| Crystal | Case | Functional | Remark | Quadrupole coupling C_Q of ¹⁷O [MHz] |
|---|---|---|---|---|
| InGaZnO₄ (amorphous, low density, 5.53 g/cm³) | O atom (bonded to 3 In at 2.02 to 2.12 Å), melt-quench model no. 8, without defects | HSE06 on r²SCAN geometries | such values missed their lab check; a learned potential made the glass | 5.51 |